DFT results

Within optB88-vdW on rev-vdW-DF2 geometries, an ordered monolayer of the alcohol C4H10O (R-OH → RO* + H*, R = butyl, H* on a surface anion) on adsorbate-free monoclinic WO$_{3}$(001) surface (packing density 3.69 molecules/nm², 2 per supercell) (remark: this kind of calculation missed its lab check; such changes were mostly too negative; protons moved, so the layer isn't quite the equation's product) is found to have a vacuum level shift ΔE$_{vac}$ on coating, excluding band bending of -2.05 eV.
Within optB88-vdW on rev-vdW-DF2 geometries, an ordered monolayer of the sulfonic acid C8H18O3S (R-SO3H → RSO3* + H*, R = octyl, H* on a surface anion) on TiO$_{2}$ (anatase, (101) surface, no adsorbates) (packing density 2.58 molecules/nm², 1 per supercell) (remark: this kind of calculation missed its lab check; such changes were mostly too negative) is found to have a vacuum level shift ΔE$_{vac}$ on coating, excluding band bending of -0.19 eV.
An ordered monolayer of the carboxylic acid C19H38O2 (R-COOH → RCOO* + ½ H2, R = octadecyl) on clean Ag(111) (packing density 5.56 molecules/nm², 2 per supercell) was studied in r²SCAN+rVV10 on rev-vdW-DF2 geometries (remark: this kind of calculation missed its lab check; such changes were mostly too negative), where its Φ$_{coated}$ − Φ$_{uncoated}$ equals -0.21 eV.
Within rev-vdW-DF2, an ordered monolayer of the carboxylic acid C9H18O2 (R-COOH → RCOO* + H*, R = octyl, H* on a surface anion) on bare monoclinic HfO2(001) (2.53 molecules per nm², 2 per cell) (remark: this kind of calculation missed its lab check; such changes were mostly too negative; includes a rearrangement of the surface) is found to have a vacuum level shift ΔE$_{vac}$ on coating, excluding band bending of -1.62 eV.
An ordered monolayer of the sulfonic acid C12H26O3S (R-SO3H → RSO3* + H*, R = dodecyl, H* on a surface anion) on bare Cu2O(111) (4.84 molecules per nm², 3 per cell) was studied in r²SCAN+rVV10 on rev-vdW-DF2 geometries (remark: this kind of calculation missed its lab check; such changes were mostly too negative; a non-stoichiometric surface may be more stable; not every molecule is bonded to the surface; protons moved, so the layer isn't quite the equation's product; includes a rearrangement of the surface), where its vacuum level shift ΔE$_{vac}$ on coating, excluding band bending equals -0.41 eV.
Within rev-vdW-DF2, an ordered monolayer of the carboxylic acid C3H6O2 (R-COOH → RCOO* + ½ H2, R = ethyl) on clean Co(0001) (packing density 4.76 molecules/nm², 1 per supercell) (remark: this kind of calculation missed its lab check; such changes were mostly too negative) is found to have a Φ$_{coated}$ − Φ$_{uncoated}$ of -1.60 eV.
An ordered monolayer of the phosphonic acid C6H6F9O3P (R-PO(OH)2 → RPO3H* + ½ H2, R = 1H,1H,2H,2H-perfluorohexyl) on clean W(110) (packing density 2.36 molecules/nm², 1 per supercell) was studied in r²SCAN+rVV10 on rev-vdW-DF2 geometries (remark: this kind of calculation missed its lab check; such changes were mostly too negative), where its Φ$_{coated}$ − Φ$_{uncoated}$ equals -1.83 eV.
Within r²SCAN+rVV10 on rev-vdW-DF2 geometries, an ordered monolayer of the thiol C6HF5S (R-SH → RS* + ½ H2, R = pentafluorophenyl) on clean Cu(111) (packing density 2.6 molecules/nm², 1 per supercell) (remark: this kind of calculation missed its lab check; without the metal adatoms that real thiolates bind; such changes were mostly too negative) is found to have a Φ$_{coated}$ − Φ$_{uncoated}$ of 0.07 eV.
An ordered monolayer of the phosphonic acid C11H25O4P (R-PO(OH)2 → RPO3H* + ½ H2, R = 11-hydroxyundecyl) on clean Mo(110) (packing density 4.77 molecules/nm², 1 per supercell) was studied in r²SCAN+rVV10 on rev-vdW-DF2 geometries (remark: this kind of calculation missed its lab check; such changes were mostly too negative), where its Φ$_{coated}$ − Φ$_{uncoated}$ equals -2.41 eV.
An ordered monolayer of the sulfonic acid C18H38O3S (R-SO3H → RSO3* + H*, R = octadecyl, H* on a surface anion) on bare (0001) surface of α-Al$_{2}$O$_{3}$ (packing density 2.56 molecules/nm², 1 per supercell) was studied in optB88-vdW on rev-vdW-DF2 geometries (remark: this kind of calculation missed its lab check; such changes were mostly too negative), where its vacuum level shift ΔE$_{vac}$ on coating, excluding band bending equals -0.27 eV.
Within optB88-vdW on rev-vdW-DF2 geometries, an ordered monolayer of the carboxylic acid C7H6O2 (R-COOH → RCOO* + H*, R = phenyl, H* on a surface anion) on adsorbate-free monoclinic ZrO$_{2}$($\bar{1}$11) surface (packing density 2.25 molecules/nm², 1 per supercell) (remark: this kind of calculation missed its lab check; such changes were mostly too negative) is found to have a vacuum level shift ΔE$_{vac}$ on coating, excluding band bending of -0.93 eV.
An ordered monolayer of the alkyne C20H38 (R-C≡CH → RCC* + ½ H2, R = octadecyl) on clean Ru(0001) (packing density 3.97 molecules/nm², 1 per supercell) was studied in r²SCAN+rVV10 on rev-vdW-DF2 geometries (remark: this kind of calculation missed its lab check; such changes were mostly too negative), where its Φ$_{coated}$ − Φ$_{uncoated}$ equals -1.29 eV.
Within r²SCAN+rVV10 on rev-vdW-DF2 geometries, an ordered monolayer of the phosphonic acid C12H27O3P (R-PO(OH)2 → RPO3H* + H*, R = dodecyl, H* on a surface anion) on bare wurtzite ZnO(10-10) (packing density 2.98 molecules/nm², 1 per supercell) (remark: this kind of calculation missed its lab check; such changes were mostly too negative; protons moved, so the layer isn't quite the equation's product) is found to have a vacuum level shift ΔE$_{vac}$ on coating, excluding band bending of 0.33 eV.
Within optB88-vdW on rev-vdW-DF2 geometries, an ordered monolayer of the silanetriol C12H12O3Si (O-H* + R-Si(OH)3 → O-Si(OH)2R* + H2O, R = biphenyl-4-yl) on (101) face of α-cristobalite (SiO$_{2}$) bearing 4.9 single silanol groups per square nanometre (packing density 2.45 molecules/nm², 1 per supercell) (remark: this kind of calculation missed its lab check; such changes were mostly too negative; the silanes aren't cross-linked) is found to have a vacuum level shift ΔE$_{vac}$ on coating, excluding band bending of -1.84 eV.
Within BEEF-vdW on rev-vdW-DF2 geometries, an ordered monolayer of the phosphonic acid C12H27O3P (R-PO(OH)2 → RPO3H* + ½ H2, R = dodecyl) on uncoated TiN(100) substrate (packing density 4.48 molecules/nm², 2 per supercell) (remark: this kind of calculation missed its lab check; such changes were mostly too negative) is found to have a Φ$_{coated}$ − Φ$_{uncoated}$ of 0.53 eV.
Within optB88-vdW on rev-vdW-DF2 geometries, an ordered monolayer of the thiol C4H10S (R-SH → RS* + ½ H2, R = butyl) on clean Ta(110) (packing density 3.72 molecules/nm², 2 per supercell) (remark: this kind of calculation missed its lab check; such changes were mostly too negative; noisy by about 0.05 eV) is found to have a Φ$_{coated}$ − Φ$_{uncoated}$ of -2.13 eV.